{"formula": "GeSiS2Se2", "sg": "C2", "case": "C2 order with 50% unlike pairs", "xc": "HSE06+D3(BJ)", "remark": "doubtful: it includes the strain energy of another functional's geometry", "energy relative to the C2 order with 67% unlike pairs [meV/atom]": 3.218}